Simulation summary

Ba(OH)<sub>2</sub>·3H<sub>2</sub>O in Pnma, electrons in the conduction band / HSE06+SOC / Seebeck coefficient at room temperature and a carrier concentration of 1e+18 cm⁻³ -393 μV/K / Seebeck coefficient at room temperature and a carrier concentration of 1e+19 cm⁻³ -203 μV/K / Seebeck coefficient at room temperature and a carrier concentration of 1e+20 cm⁻³ -63 μV/K
Cu1 Li1 O4 V1 in Imma / r2SCAN / average second-order on-site IFC of Li atoms 44 N/m / average second-order on-site IFC of Cu atoms 203 N/m / average second-order on-site IFC of V atoms 727 N/m / average second-order on-site IFC of O atoms 231 N/m
As1 Sb1 Sr2 Zn1 in Cmc2<sub>1</sub> / r²SCAN and r²SCAN+rVV10 / ε(0) 16.2
Al1 F6 In1 Mg1 in P312, calculated at 300 K / r2SCAN / κ-weighted median phonon group velocity for transport along the least conductive direction 1.1 km s⁻¹ / median heat-carrier lifetime in the least thermally conductive direction 1.4 ps
K1 Na1 Se1 in Pnma, electrons in the conduction band / r²SCAN+SOC / max. power factor/τ (T = 300 K) 2.1 ×10¹⁰ W/(m K² s) / max. power factor/τ (T = 600 K) 5.8 ×10¹⁰ W/(m K² s) / max. power factor/τ (T = 900 K) 10 ×10¹⁰ W/(m K² s)
Ag1 F1 in P6<sub>3</sub>/mmc, electrons in the conduction band / r²SCAN+SOC (remark: The undoped crystal's own electrons and holes change the coefficient by 10 μV/K or more up to 10¹⁹ per cm³ at 300 K, up to 10¹⁹ at 600 K and up to 10²⁰ at 900 K, and the second set's often at heavier doping and lower temperature too. Those values hang on the gap, and on giving electrons and holes the same relaxation time. r2SCAN usually makes a gap too narrow. HSE06 gives these bands a gap of 1.43 eV) / Seebeck coefficient at 600 K and a carrier concentration of 1e+18 cm⁻³ -102 μV/K / Seebeck coefficient at 600 K and a carrier concentration of 1e+19 cm⁻³ -112 μV/K / Seebeck coefficient at 600 K and a carrier concentration of 1e+20 cm⁻³ -103 μV/K
Ba4 O1 P1 Sb1 in I4mm / HSE06 / ε<sub>∞</sub> 7.21 / index of refraction 2.69 / double refraction 0.048 / optical reflectivity at photon energies below E<sub>g</sub> 0.209 / electronic polarizability 38.3 Å³ per formula unit
SrZn2N2 in P-3m1, holes / r²SCAN+SOC (remark: The undoped crystal's own electrons and holes change the coefficient by 10 μV/K or more up to 10¹⁸ per cm³ at 900 K, and the second set's often at heavier doping and lower temperature too. Those values hang on the gap, and on giving electrons and holes the same relaxation time. r2SCAN usually makes a gap too narrow. HSE06 gives these bands a gap of 1.65 eV) / peak relaxation-time-normalized power factor at room temperature with S at least 100 μV K⁻¹ in absolute value 10 ×10¹⁰ W/(m K² s)
Ag2 O3 in Fdd2, inner-shell 3d electrons of Ag atoms, reference: silver, in space group 225 / r2SCAN / VBM-referenced binding energy (BE) 367.70 eV / XPS chemical shift -0.60 eV / initial-state BE shift -0.34 eV / final-state screening contribution to the chemical shift -0.26 eV
Ba5 O1 S4 in I4 / r²SCAN and r²SCAN+rVV10 / ordinary refractive index 2.088 / refractive index n<sub>c</sub> (E ∥ c) 2.094
FeCr2Se4 in C2/m / r2SCAN (remark: without LO-TO splitting) / ω<sub>max</sub>(Γ) 286 cm⁻¹
Ba2 Ga2 O7 Si1 in P2<sub>1</sub> / r2SCAN (remark: signs depend on the cell's orientation) / electro-optic tensor element r<sub>32</sub> 0.36 pm/V / electro-optic tensor element r<sub>52</sub> 0.30 pm/V / electro-optic tensor element r<sub>63</sub> 0.29 pm/V / electro-optic tensor element r<sub>41</sub> -0.21 pm/V / electro-optic tensor element r<sub>22</sub> -0.13 pm/V / electro-optic tensor element r<sub>61</sub> 0.09 pm/V
B1 Bi1 O3 in P2<sub>1</sub>/c, calculated at 600 K / r2SCAN / median mean free path Λ of thermal energy carriers 4.3 nm / median speed of heat-carrying phonons 1.9 km s⁻¹ / κ-weighted median phonon relaxation time 2.4 ps
ordered Hg<sub>0.5</sub>Cd<sub>0.5</sub>S in Pna2<sub>1</sub>, electrons in the conduction band / r²SCAN+SOC (remark: The undoped crystal's own electrons and holes change the coefficient by 10 μV/K or more up to 10¹⁸ per cm³ at 900 K, and the second set's often at heavier doping and lower temperature too. Those values hang on the gap, and on giving electrons and holes the same relaxation time. r2SCAN usually makes a gap too narrow. HSE06 gives these bands a gap of 1.33 eV) / Seebeck coefficient at 900 K and a carrier concentration of 1e+18 cm⁻³ -332 μV/K / Seebeck coefficient at 900 K and a carrier concentration of 1e+19 cm⁻³ -174 μV/K / Seebeck coefficient at 900 K and a carrier concentration of 1e+20 cm⁻³ -64 μV/K
ordered GeSe<sub>0.5</sub>S<sub>0.5</sub> in P2<sub>1</sub>/m, calculated at 300 K / r²SCAN+rVV10 / κ-weighted median phonon group velocity for transport along the least conductive direction 1.3 km s⁻¹ / median heat-carrier lifetime in the least thermally conductive direction 33 ps
As1 Cr1 O6 Sn1 in P4<sub>2</sub>nm / r²SCAN+U / atomic volume 10.3 Å^3/atom
Mg1 Mn5 Se6 in C2/m, calculated at 300 K / r2SCAN / phonon frequency below which 50% of the heat is carried for a grain size of 100 nm 68 cm⁻¹ / phonon frequency below which 90% of the heat is carried for a grain size of 100 nm 132 cm⁻¹
ordered Sn<sub>0.25</sub>Ge<sub>0.5</sub>Si<sub>0.25</sub> in I-42d, calculated at 300 K / r2SCAN / lattice thermal conductivity along the a axis 30 W/(m·K) / b-axis lattice thermal conductivity 30 W/(m·K) / c-axis lattice thermal conductivity 26 W/(m·K)
ordered CuGa<sub>0.5</sub>Al<sub>0.5</sub>SeS in C2 / r2SCAN / square of the largest thickness-shear coupling factor k 0.1 % / largest effective e<sub>31</sub> of a substrate-clamped film 0.08 C m⁻² / highest figure of merit for piezoelectric energy harvesting 0.1 GPa
S3 Sc1 U1 in Cmcm / r2SCAN / average second-order on-site IFC of Sc atoms 131 N/m / average second-order on-site IFC of U atoms 129 N/m / average second-order on-site IFC of S atoms 115 N/m
F14 Sr4 Zn3 in P-62m, holes / r²SCAN+SOC (remark: The holes are so heavy that they may hop rather than move in bands, which the calculation assumes) / Seebeck coefficient at 600 K and a carrier concentration of 1e+18 cm⁻³ 854 μV/K / Seebeck coefficient at 600 K and a carrier concentration of 1e+19 cm⁻³ 656 μV/K / Seebeck coefficient at 600 K and a carrier concentration of 1e+20 cm⁻³ 457 μV/K / Seebeck coefficient at 600 K and a carrier concentration of 1e+21 cm⁻³ 256 μV/K
AgP2O6 in Cmcm / r2SCAN / computed E<sub>g</sub>^dir 0.95 eV
As1 In1 Te3 in P2<sub>1</sub>/m / r²SCAN+rVV10 / wavenumber shift per unit pressure of the highest-lying mode 1.9 cm-1/GPa / −∂ln ν/∂ln V for the topmost phonon mode 0.28 / minimum of −∂ln ω<sub>i</sub>/∂ln V over modes with ω<sub>i</sub> ≥ 50 cm-1 0.13 / volumetric elastic modulus 29 GPa
C5A3 (Ca<sub>5</sub>Al<sub>6</sub>O<sub>14</sub>) / r2SCAN / vibrational free energy at 50 K 78 meV/atom / vibrational free energy at 100 K 77 meV/atom / vibrational free energy at 200 K 70 meV/atom / vibrational free energy at 298 K 56 meV/atom / vibrational free energy at 600 K -20 meV/atom / vibrational free energy at 1000 K -174 meV/atom
F6 O4 Sr1 Zr3 in Fm-3m / r2SCAN / highest LO frequency of the IR-active modes 665 cm⁻¹
Al5 Ba3 in P6<sub>3</sub>/mmc / r2SCAN / maximum phonon wavenumber 309 cm⁻¹ / mean phonon frequency 151 cm⁻¹ / Debye temperature from the mean phonon frequency 289 K / widest gap in the phonon density of states 24 cm⁻¹ / zero-point energy correction 28.1 meV/atom / c<sub>v</sub> at 298 K 0.345 J g⁻¹ K⁻¹
RbTi2(PO4)3 in R-3c, at 300 K / r2SCAN / phonon frequency below which 50% of the heat is carried for a grain size of 100 nm 135 cm⁻¹ / phonon frequency below which 90% of the heat is carried for a grain size of 100 nm 376 cm⁻¹
MoS2 in P-6m2, holes / r²SCAN+SOC / peak relaxation-time-normalized power factor at 600 K with S at least 100 μV K⁻¹ in absolute value 13 ×10¹⁰ W/(m K² s)
AgAl5Se8 in P-42m / r2SCAN (remark: signs depend on the cell's orientation) / second-order non-linear optical coefficient d14 -8.75 pm/V
O3 W1 in Pnma / r2SCAN / volumetric elastic modulus 44 GPa [experiment: O3 W1 (P21/c): bulk modulus = 27 GPa]
HgCdTe2 in I-42d / r²SCAN+SOC (remark: The undoped crystal's own electrons and holes change the coefficient by 10 μV/K or more up to 10¹⁸ per cm³ at 300 K, up to 10¹⁹ at 600 K and up to 10¹⁹ at 900 K, and the second set's often at heavier doping and lower temperature too. Those values, of which some even have their sign reversed, hang on the gap, and on giving electrons and holes the same relaxation time. r2SCAN usually makes a gap too narrow. HSE06 gives these bands a gap of 0.48 eV) / relaxation-time-normalized electrical conductivity of the undoped crystal parallel to the a axis at room temperature 0.089 ×10¹⁸ per Ω m s / relaxation-time-normalized electrical conductivity of the undoped crystal parallel to the a axis at 600 K 0.55 ×10¹⁸ per Ω m s / relaxation-time-normalized electrical conductivity of the undoped crystal parallel to the a axis at 900 K 1.3 ×10¹⁸ per Ω m s / intrinsic c-axis conductivity per unit relaxation time (σ<sub>c</sub>/τ) at room temperature 0.088 ×10¹⁸ per Ω m s / intrinsic c-axis conductivity per unit relaxation time (σ<sub>c</sub>/τ) at T = 600 K 0.54 ×10¹⁸ per Ω m s / intrinsic c-axis conductivity per unit relaxation time (σ<sub>c</sub>/τ) at T = 900 K 1.3 ×10¹⁸ per Ω m s
ordered Rb<sub>1.5</sub>Na<sub>0.5</sub>ThS<sub>3</sub> in C2/m, calculated at 600 K / r²SCAN+rVV10 / lattice thermal conductivity along the a axis 0.89 W/(m·K) / b-axis lattice thermal conductivity 0.79 W/(m·K) / c-axis lattice thermal conductivity 0.85 W/(m·K)